Simulation summary

With r2SCAN+rVV10, we obtain for triclinic C12H6N2O9Re2 (P-1, No. 2) a calculated spin-orbit-corrected direct band-gap energy of 3.15 eV.
Calculations on monoclinic Li2WP2O8 (P2_1/c, No. 14) with r2SCAN+U yield a shortest P–O bond length of 1.49 Å, a shortest Li–O bond length of 1.82 Å and a shortest W–O bond length of 2.03 Å.